Relaxed structures from a DFT study of N on O's site at the perfect basal screw dislocation in ZnO (P63mc)

They can include metastable forms and reference structures, such as a clean host or a free molecule. Learned potentials proposed many of the starting structures, and made any amorphous part.

The defect in the dipole's cell (NO287Zn288, charge +2, net moment 1 μB), relaxed in r2SCAN:
576
Lattice="16.8602 -15.5683 1.6174 16.7856 15.5684 -1.618 0 0 12.941" pbc="T T T"
O 23.58 7.465 -0.716
Zn 10.511 8.038 -0.62
O 12.376 7.454 -0.454
Zn 21.725 8.122 -0.51
O 21.724 10.088 -0.483
O 21.756 4.842 -0.428
Zn 12.379 5.475 -0.392
O 17.993 7.459 -0.403
Zn 16.122 8.08 -0.381
O 16.119 10.056 -0.378
Zn 12.394 10.655 -0.445
Zn 17.983 10.692 -0.383
Zn 21.581 2.93 -0.252
O 16.133 4.862 -0.311
Zn 17.994 5.489 -0.322
O 17.972 12.666 -0.3
Zn 16.104 13.274 -0.28
O 12.344 2.281 -0.189
O 17.992 2.264 -0.159
Zn 16.115 2.891 -0.14
O 16.146 -0.318 0.123
Zn 18.007 0.297 0.118
O 21.775 -0.39 0.211
Zn 12.381 0.319 0.188
O 3.926 2.293 0.207
Zn 30.099 2.889 0.182
O 17.992 -2.914 0.311
Zn 16.117 -2.291 0.297
O 12.379 -2.902 0.376
Zn 21.664 -2.379 0.426
O 10.536 -0.29 0.408
O 26.335 2.262 0.381
Zn 7.712 2.876 0.458
Zn 10.524 -2.253 0.573
Zn 23.65 -0.136 0.604
O 7.71 4.86 0.593
Zn 26.358 5.474 0.589
O 10.515 -5.486 0.667
O 23.585 -2.872 0.713
Zn 23.569 -4.947 0.759
Zn 6.795 -4.832 0.945
O 24.515 4.761 0.939
Zn 24.513 8.116 0.903
O 27.385 -5.542 1.003
O 6.787 -2.86 1
Zn 9.552 5.457 1.024
O 9.551 7.445 0.996
Zn 27.381 -2.316 1.133
Zn 24.568 2.809 1.117
O 20.794 7.465 1.1
Zn 20.783 10.707 1.137
Zn 4.925 -2.259 1.219
O 13.321 4.863 1.225
Zn 20.794 5.508 1.2
O 15.187 7.456 1.236
Zn 13.318 8.064 1.167
Zn 18.923 8.095 1.214
O 13.321 10.042 1.168
O 18.922 10.066 1.231
Zn 15.189 10.668 1.247
O 29.23 -2.936 1.275
O 27.409 -0.345 1.335
Zn 6.777 0.365 1.287
O 9.487 2.261 1.251
O 18.944 4.856 1.293
Zn 15.188 5.482 1.306
O 15.178 12.642 1.339
Zn 18.907 13.292 1.322
O 4.933 -0.287 1.434
O 20.786 2.23 1.359
Zn 13.301 2.894 1.43
O 32.953 -0.32 1.496
Zn 1.178 0.312 1.498
Zn 29.277 0.29 1.487
O 15.17 2.272 1.473
Zn 18.903 2.89 1.469
O 15.169 -13.306 1.749
O 18.956 -0.328 1.74
Zn 15.194 0.304 1.736
Zn 18.923 -12.663 1.754
O 13.333 -0.309 1.808
Zn 20.808 0.285 1.811
O 29.17 2.248 1.814
Zn 4.872 2.914 1.83
O 18.928 -10.689 1.921
Zn 15.183 -10.082 1.922
O 15.183 -2.91 1.914
Zn 18.907 -2.302 1.937
O 13.31 -10.716 2.005
Zn 20.793 -10.073 2.011
O 15.174 -8.11 2
Zn 18.913 -7.494 2.011
O 18.912 -5.514 2.008
Zn 15.178 -4.884 2.003
Zn 13.316 -2.279 1.992
Zn 9.544 0.343 2.014
Zn 27.344 2.897 2.018
O 20.789 -8.093 2.115
Zn 13.314 -7.474 2.079
O 13.313 -5.504 2.092
Zn 20.77 -4.921 2.127
O 20.778 -2.937 2.065
O 6.708 2.267 2.051
O 9.568 -8.127 2.249
O 9.567 -2.875 2.194
O 24.678 -0.444 2.163
O 27.307 4.848 2.203
Zn 6.753 5.462 2.223
Zn 24.558 -7.513 2.328
O 24.566 -5.511 2.33
Zn 9.579 -4.845 2.28
Zn 24.604 -2.421 2.371
O 23.583 7.435 2.508
O 7.727 -5.486 2.562
Zn 26.444 -4.948 2.628
Zn 7.738 -2.229 2.625
O 10.514 4.854 2.637
Zn 23.589 5.468 2.562
Zn 10.506 8.044 2.619
O 26.443 -2.966 2.733
O 23.543 2.15 2.673
Zn 21.729 8.1 2.722
O 21.725 10.071 2.75
O 3.989 -2.889 2.834
O 21.735 4.841 2.804
Zn 12.376 5.473 2.844
O 12.373 7.45 2.783
O 17.993 7.46 2.829
Zn 12.382 10.645 2.79
Zn 30.175 -2.319 2.902
O 7.787 -0.259 2.865
Zn 10.49 2.889 2.873
O 16.128 4.862 2.923
Zn 17.99 5.49 2.909
Zn 16.122 8.078 2.855
O 16.122 10.053 2.864
Zn 17.987 10.687 2.852
O 17.977 12.66 2.938
Zn 26.422 0.28 2.952
O 12.347 2.276 3.044
Zn 21.722 2.879 2.983
Zn 16.109 13.27 2.962
O 2.122 -0.305 3.115
O 30.185 -0.346 3.091
Zn 3.985 0.337 3.06
Zn 32.047 0.297 3.132
O 17.973 2.261 3.075
Zn 16.102 2.892 3.095
O 17.986 -13.291 3.371
Zn 16.122 -12.676 3.363
O 16.137 -0.319 3.357
O 21.786 -0.34 3.42
Zn 12.381 0.315 3.421
Zn 17.997 0.297 3.353
O 3.927 2.288 3.446
Zn 30.127 2.895 3.429
O 16.118 -10.706 3.537
Zn 17.986 -10.079 3.54
Zn 16.11 -2.291 3.534
O 21.743 -10.679 3.627
Zn 12.388 -10.072 3.626
O 17.98 -8.104 3.631
Zn 16.112 -7.485 3.617
O 16.112 -5.511 3.621
Zn 17.975 -4.894 3.628
O 12.377 -2.907 3.61
O 17.98 -2.918 3.552
O 10.535 -0.292 3.64
O 26.316 2.203 3.588
O 12.37 -8.106 3.693
Zn 21.738 -7.508 3.736
O 21.742 -5.523 3.727
Zn 12.375 -4.878 3.708
Zn 21.736 -2.319 3.668
Zn 23.613 0.3 3.668
Zn 7.714 2.863 3.697
Zn 10.525 -2.255 3.807
O 7.714 4.844 3.834
Zn 26.368 5.488 3.827
O 23.605 -8.119 3.94
Zn 10.511 -7.473 3.866
O 10.512 -5.501 3.895
O 23.587 -2.948 3.949
Zn 23.598 -4.933 3.963
Zn 24.51 8.107 4.126
O 27.376 -5.543 4.24
Zn 6.792 -4.838 4.179
O 6.787 -2.865 4.235
O 24.529 4.814 4.184
O 9.55 7.436 4.233
Zn 24.532 2.852 4.276
Zn 9.554 5.452 4.26
O 20.79 7.463 4.333
Zn 27.385 -2.322 4.36
Zn 20.785 5.494 4.418
Zn 13.315 8.065 4.403
Zn 18.922 8.092 4.449
O 13.317 10.042 4.406
Zn 20.784 10.703 4.367
O 29.235 -2.947 4.514
Zn 4.925 -2.261 4.456
O 27.398 -0.353 4.533
Zn 6.776 0.362 4.527
O 9.49 2.254 4.49
O 13.318 4.864 4.463
O 18.926 4.865 4.529
Zn 15.184 5.483 4.541
O 15.184 7.457 4.471
O 18.923 10.065 4.468
Zn 15.183 10.67 4.481
O 20.761 2.249 4.585
O 15.169 12.645 4.577
Zn 18.908 13.291 4.56
O 4.932 -0.289 4.673
O 32.97 -0.326 4.75
Zn 1.19 0.312 4.741
Zn 29.243 0.292 4.702
O 15.161 2.272 4.709
Zn 13.294 2.896 4.666
Zn 18.9 2.897 4.693
O 15.193 -13.305 4.989
Zn 18.926 -12.664 4.989
O 13.327 -0.311 5.043
O 18.95 -0.327 4.969
Zn 15.187 0.305 4.97
Zn 20.803 0.306 5.017
O 29.164 2.253 5.039
Zn 4.872 2.911 5.068
O 13.32 -10.71 5.239
O 18.929 -10.691 5.156
Zn 15.19 -10.079 5.157
Zn 20.795 -10.075 5.247
O 15.175 -8.107 5.235
Zn 18.921 -7.488 5.245
O 18.927 -5.509 5.241
Zn 15.175 -4.886 5.237
O 15.178 -2.913 5.15
Zn 13.313 -2.28 5.225
Zn 18.92 -2.301 5.164
Zn 9.546 0.34 5.249
Zn 27.319 2.884 5.197
Zn 13.312 -7.477 5.311
O 13.31 -5.507 5.327
Zn 20.79 -4.901 5.342
O 20.789 -2.919 5.281
O 24.64 -0.328 5.286
O 6.708 2.263 5.293
O 20.791 -8.098 5.354
O 9.569 -2.879 5.427
O 27.316 4.84 5.433
O 9.574 -8.114 5.483
Zn 9.579 -4.851 5.508
Zn 24.571 -2.302 5.534
Zn 6.753 5.46 5.456
Zn 24.557 -7.516 5.559
O 24.568 -5.529 5.559
O 23.578 7.463 5.743
O 7.727 -5.491 5.792
Zn 26.423 -4.912 5.847
Zn 23.575 5.497 5.784
Zn 10.502 8.063 5.842
Zn 7.74 -2.233 5.859
O 23.514 2.204 5.894
O 10.516 4.851 5.876
O 26.399 -2.929 5.957
O 21.725 4.866 6.042
O 12.367 7.457 6.021
Zn 21.719 8.108 5.952
O 21.723 10.079 5.984
Zn 12.372 10.658 6.016
O 3.988 -2.892 6.069
Zn 30.166 -2.311 6.135
O 7.79 -0.263 6.1
Zn 26.393 0.298 6.123
Zn 10.491 2.887 6.113
Zn 12.375 5.479 6.082
Zn 17.98 5.496 6.143
O 17.987 7.467 6.066
Zn 16.116 8.083 6.09
O 16.118 10.058 6.099
Zn 17.983 10.69 6.084
Zn 21.69 2.9 6.202
O 16.119 4.865 6.161
O 17.968 12.665 6.174
Zn 16.101 13.275 6.197
O 30.165 -0.338 6.32
Zn 3.985 0.339 6.301
O 12.348 2.276 6.284
O 17.961 2.264 6.304
Zn 16.093 2.896 6.329
O 2.123 -0.306 6.361
Zn 32.03 0.298 6.364
O 17.996 -13.291 6.61
Zn 16.135 -12.672 6.606
O 16.127 -0.32 6.589
O 21.764 -0.319 6.644
Zn 17.985 0.3 6.574
Zn 30.123 2.896 6.65
Zn 12.384 0.315 6.66
O 3.928 2.291 6.687
O 16.124 -10.702 6.774
Zn 17.992 -10.075 6.775
O 12.379 -2.903 6.847
O 17.982 -2.918 6.778
Zn 16.112 -2.292 6.765
Zn 23.592 0.343 6.808
O 26.318 2.223 6.803
O 21.744 -10.683 6.863
Zn 12.392 -10.074 6.858
O 12.372 -8.105 6.929
O 17.982 -8.101 6.863
Zn 16.113 -7.484 6.851
O 16.113 -5.509 6.855
Zn 12.38 -4.873 6.943
Zn 17.978 -4.894 6.854
Zn 21.736 -2.297 6.885
O 10.537 -0.29 6.878
Zn 7.714 2.873 6.937
Zn 21.743 -7.493 6.964
O 21.752 -5.508 6.954
Zn 10.525 -2.253 7.041
Zn 26.381 5.514 7.041
Zn 10.518 -7.458 7.094
O 10.515 -5.489 7.128
O 7.712 4.855 7.075
O 23.602 -8.123 7.175
Zn 23.608 -4.883 7.153
O 23.599 -2.896 7.155
Zn 6.793 -4.839 7.409
Zn 24.538 2.918 7.413
O 24.535 4.875 7.41
Zn 24.515 8.128 7.354
O 27.364 -5.521 7.463
O 6.788 -2.865 7.468
Zn 9.555 5.46 7.491
O 9.548 7.446 7.458
Zn 27.357 -2.302 7.571
Zn 20.769 5.518 7.644
O 20.782 7.484 7.57
Zn 13.314 8.075 7.635
O 13.311 10.055 7.636
Zn 20.781 10.708 7.6
O 29.207 -2.931 7.745
Zn 4.926 -2.261 7.689
O 9.489 2.26 7.73
O 13.319 4.866 7.699
O 15.181 7.462 7.709
Zn 18.912 8.101 7.685
O 18.919 10.072 7.703
Zn 15.181 10.676 7.714
O 27.35 -0.329 7.752
Zn 6.779 0.366 7.761
O 20.743 2.266 7.823
O 18.919 4.872 7.765
Zn 15.186 5.486 7.782
O 15.151 12.653 7.811
Zn 18.907 13.295 7.792
O 4.937 -0.289 7.909
Zn 29.21 0.297 7.915
Zn 13.298 2.897 7.904
Zn 18.879 2.904 7.919
O 32.947 -0.321 7.991
Zn 1.172 0.312 7.978
O 15.167 2.274 7.952
O 15.191 -13.303 8.221
Zn 18.926 -12.663 8.232
O 18.923 -0.331 8.197
Zn 15.195 0.305 8.211
Zn 20.762 0.318 8.221
O 13.333 -0.306 8.282
O 29.17 2.256 8.266
Zn 4.876 2.925 8.304
O 18.93 -10.689 8.394
Zn 15.194 -10.078 8.392
O 15.182 -2.911 8.385
Zn 18.918 -2.304 8.39
Zn 27.339 2.914 8.379
O 13.324 -10.708 8.474
Zn 20.796 -10.071 8.478
O 15.178 -8.106 8.47
Zn 13.315 -7.474 8.544
Zn 18.918 -7.487 8.479
O 18.921 -5.508 8.474
Zn 15.179 -4.884 8.471
O 20.792 -2.919 8.5
Zn 13.316 -2.276 8.461
O 24.579 -0.27 8.525
Zn 9.548 0.343 8.487
O 6.708 2.268 8.528
O 20.79 -8.093 8.581
O 13.314 -5.503 8.562
Zn 20.781 -4.899 8.555
O 9.58 -8.09 8.715
Zn 9.582 -4.839 8.742
O 9.57 -2.868 8.663
Zn 24.559 -2.248 8.74
O 27.319 4.863 8.658
Zn 6.758 5.492 8.693
Zn 24.559 -7.506 8.775
O 24.564 -5.511 8.767
O 7.73 -5.472 9.027
Zn 23.56 5.55 8.993
O 23.574 7.507 8.975
Zn 26.418 -4.887 9.067
Zn 7.739 -2.231 9.094
O 23.506 2.343 9.058
O 10.512 4.867 9.114
Zn 10.506 8.059 9.062
O 26.375 -2.898 9.193
Zn 21.709 8.124 9.189
O 21.719 10.093 9.222
Zn 12.376 10.674 9.246
O 3.987 -2.887 9.303
O 7.791 -0.26 9.335
Zn 26.35 0.344 9.321
Zn 10.49 2.9 9.349
O 21.719 4.912 9.276
Zn 12.377 5.481 9.317
O 12.366 7.461 9.253
O 17.99 7.466 9.307
Zn 16.119 8.085 9.325
O 16.117 10.061 9.33
Zn 17.983 10.694 9.32
Zn 30.149 -2.307 9.36
Zn 21.662 2.959 9.411
O 16.13 4.865 9.399
Zn 17.991 5.495 9.391
O 17.967 12.668 9.406
Zn 16.1 13.276 9.426
Zn 3.985 0.344 9.532
O 12.346 2.28 9.519
O 2.122 -0.302 9.59
O 30.106 -0.331 9.557
Zn 31.992 0.294 9.6
O 17.98 2.262 9.552
Zn 16.107 2.894 9.569
O 17.984 -13.29 9.847
Zn 16.119 -12.677 9.847
O 16.141 -0.317 9.832
O 21.715 -0.327 9.845
Zn 18.004 0.293 9.824
Zn 12.383 0.318 9.896
Zn 23.466 0.512 9.916
O 3.927 2.297 9.917
Zn 30.096 2.888 9.897
O 16.119 -10.705 10.014
Zn 17.986 -10.077 10.01
O 17.987 -2.914 10.013
Zn 16.114 -2.29 10
O 26.368 2.249 10.009
O 21.751 -10.664 10.099
Zn 12.402 -10.067 10.091
O 17.98 -8.101 10.097
Zn 16.11 -7.483 10.088
O 16.113 -5.508 10.091
Zn 17.978 -4.892 10.089
O 12.382 -2.897 10.082
Zn 21.717 -2.293 10.106
O 10.537 -0.288 10.116
O 12.376 -8.099 10.164
Zn 21.732 -7.503 10.195
O 21.727 -5.511 10.182
Zn 12.386 -4.866 10.177
Zn 7.714 2.883 10.169
Zn 10.526 -7.437 10.324
Zn 23.572 -4.931 10.335
Zn 10.525 -2.253 10.279
O 7.713 4.867 10.305
Zn 26.418 5.566 10.266
O 23.61 -8.078 10.414
O 10.519 -5.472 10.363
O 23.599 -2.882 10.376
Zn 24.655 3.078 10.433
Zn 6.794 -4.837 10.648
O 24.546 4.967 10.629
Zn 24.508 8.122 10.604
O 27.366 -5.517 10.676
O 6.787 -2.862 10.705
Zn 9.548 5.487 10.724
O 9.537 7.485 10.691
Zn 27.339 -2.293 10.804
O 20.789 7.486 10.816
Zn 20.782 10.713 10.841
Zn 4.926 -2.258 10.923
O 13.322 4.865 10.931
Zn 20.788 5.528 10.9
O 15.182 7.462 10.942
Zn 13.315 8.076 10.868
Zn 18.917 8.105 10.923
O 13.309 10.057 10.862
O 18.92 10.075 10.938
Zn 15.182 10.674 10.949
O 29.187 -2.909 10.98
O 27.2 -0.31 11.036
Zn 6.778 0.368 10.992
O 9.487 2.262 10.962
O 18.947 4.855 11.005
Zn 15.187 5.486 11.016
O 15.16 12.651 11.042
Zn 18.906 13.296 11.025
O 4.935 -0.286 11.14
O 20.811 2.237 11.067
Zn 13.302 2.896 11.138
O 32.945 -0.32 11.208
Zn 1.171 0.313 11.206
Zn 29.165 0.284 11.155
O 15.17 2.273 11.187
Zn 18.912 2.885 11.156
O 18.967 -0.324 11.448
Zn 15.196 0.305 11.446
O 15.166 -13.307 11.461
Zn 18.924 -12.662 11.463
O 13.334 -0.305 11.518
Zn 20.829 0.273 11.5
O 29.122 2.239 11.516
Zn 4.875 2.925 11.537
O 18.929 -10.687 11.629
Zn 15.183 -10.081 11.629
O 15.185 -2.908 11.622
Zn 18.912 -2.302 11.627
Zn 27.302 2.94 11.646
O 13.311 -10.716 11.716
Zn 20.793 -10.068 11.716
O 15.173 -8.108 11.706
Zn 18.911 -7.49 11.715
O 18.916 -5.51 11.711
Zn 15.179 -4.882 11.708
O 20.79 -2.929 11.722
Zn 13.318 -2.275 11.699
Zn 9.546 0.346 11.721
O 20.788 -8.087 11.819
Zn 13.312 -7.471 11.784
O 13.313 -5.501 11.798
Zn 20.775 -4.914 11.798
O 6.707 2.27 11.757
O 9.587 -8.055 11.949
O 9.569 -2.874 11.9
N 23.986 0.868 11.858
O 27.301 4.87 11.895
Zn 6.755 5.493 11.923
Zn 24.552 -7.448 12.021
O 24.55 -5.394 12.022
Zn 9.582 -4.847 11.984
Zn 24.569 -2.845 11.997
O 23.738 2.203 12.165
O 7.726 -5.476 12.268
Zn 26.489 -4.969 12.327
Zn 7.739 -2.229 12.329
O 10.511 4.87 12.337
Zn 23.601 5.506 12.282
O 26.418 -2.939 12.439
O 3.987 -2.883 12.539
Zn 30.16 -2.307 12.597
O 7.789 -0.258 12.569
Zn 10.489 2.901 12.577
Zn 26.614 0.441 12.707
O 2.12 -0.301 12.819
O 30.125 -0.33 12.762
Zn 3.984 0.341 12.763
Zn 32.007 0.295 12.824
O 17.981 -13.289 13.078
Zn 16.117 -12.677 13.074
O 16.116 -10.706 13.246
Zn 17.983 -10.079 13.245
O 21.749 -10.665 13.333
Zn 12.393 -10.063 13.333
O 17.978 -8.103 13.334
Zn 16.109 -7.484 13.323
O 16.113 -5.509 13.327
Zn 17.976 -4.893 13.33
O 12.371 -8.099 13.402
Zn 21.727 -7.497 13.437
O 21.726 -5.498 13.432
Zn 12.38 -4.871 13.414
O 23.608 -8.076 13.633
Zn 10.516 -7.454 13.587
